Computed values

[r2SCAN] TaSi2 (tantalum silicide) in P6_222, Pd diffusing by the vacancy mechanism, on the Ta sublattice, in a pair with one Ta vacancy: QTAIM charge of Pd in the ground-state configuration = -0.58 e, magnetic moment of the palladium atom in the minimum-energy configuration = 0 μB, ground-state relaxation volume = -5.4 Å^3, d_min(Pd-Si) in the lowest-energy configuration = 2.55 Å, d_min(Pd-Ta) in the lowest-energy configuration = 3.22 Å
[r2SCAN] Mo2N in I41/amd, Pd migration by the interstitial mechanism: QB(Pd, TS) from Bader charge analysis = -0.73 e, local magnetic moment on Pd in the transition state = 0 μB, relaxation volume at the saddle point = 23.4 Å^3, closest Pd-Mo contact in the saddle-point configuration = 2.25 Å, closest Pd-N contact in the saddle-point configuration = 2.48 Å